Computed values

Calculations on an ordered monolayer of the alcohol C8H18O (R-OH → RO* + ½ H2, R = octyl) on bare Ni(111) (4.81 molecules per nm², 1 per cell) with optB88-vdW on rev-vdW-DF2 geometries (remark: not checked against measurements; uncertain by about 0.2 μB) yield a coating-induced spin moment change of the ferromagnetic slab of 0.2 μB per molecule.